{"formula": "Rb2Li4PSb", "sg": "Pmm2, orthorhombic", "xc": "PBEsol", "electron effective mass [electron masses]": 0.24}